DFT results

formula  symmetry  functional  B_0 [GPa]
ScGa  Cmcm, no. 63  r2SCAN meta-GGA  83